Al5P3As2 (I-4m2) was studied in DFT-PBE, where its V/N equals 21.9 Å3/atom.
Within HSE06+D3(BJ), a two-dimensional crystal of ordered Ge<sub>0.5</sub>Sn<sub>0.5</sub>S<sub>2</sub> is found to have a conduction band minimum below the vacuum level of 5.21 eV.
RuCu<sub>3</sub> (P-6m2) was studied in MACE-MPA-0 (machine-learned potential) (remark: without LO-TO splitting), where its highest Γ-point phonon frequency equals 224 1/cm.
Within DFT-PBEsol, Hg<sub>2</sub>ZnSTe<sub>2</sub> (Imm2) is found to have a min. optical phonon freq. at Γ (imag. as negative) of 14.50 1/cm.